Mo4C3 (space group R3m), neutral Mo vacancy (site 3 of 4), 28-atom cell; HSE; density of electronic states g(E) within roughly 0.4 eV on either side of the Fermi level: 0.439 states/eV per atom
BaAuZn2Ga (space group Fmm2); GGA-PBEsol; density of electronic states g(E) within roughly 0.4 eV on either side of the Fermi level: 0.511 states/eV per atom
HfSTe (space group P3̄m1), Bi_Te, 1/8 substitution; DFT-LDA; density of electronic states g(E) within roughly 0.4 eV on either side of the Fermi level: 0.343 states/eV per atom
Ti4InBiN2 (space group P-6m2); mBEEF; density of electronic states g(E) within roughly 0.4 eV on either side of the Fermi level: 0.615 states/eV per atom
Hf₃Ta₂S₃Se₇ (space group P3m1); r²SCAN; density of electronic states g(E) within roughly 0.4 eV on either side of the Fermi level: 0.308 states/eV per atom
K₈Na₃Tl₁₃ (space group R3̄m), Na_Tl (q = 0) (next to 4 K, 2 Na and 6 Tl), simulation box of 24 atoms; HSE; density of electronic states g(E) within roughly 0.4 eV on either side of the Fermi level: 0.348 states/eV per atom
beta-WB (space group Cmcm); TASK; density of electronic states g(E) within roughly 0.4 eV on either side of the Fermi level: 0.341 states/eV per atom
Zr2ZnGa3 (space group R-3m); r2SCAN+SOC; density of electronic states g(E) within roughly 0.4 eV on either side of the Fermi level: 0.439 states/eV per atom